DFT results

| Formula | Case | Functional | Remark | Reaction enthalpy at 298 K [eV] |
|---|---|---|---|---|
| reaction Ru(PhEt)(chd)(g) → Ru(s) + PhEt(g) + C6H6(g) + H2(g) | PhEt: ethylbenzene, chd: 1,3-cyclohexadiene | ωB97M(2) with measured sublimation enthalpies | the same calculation in ωB97M-V missed its lab check | -0.40 |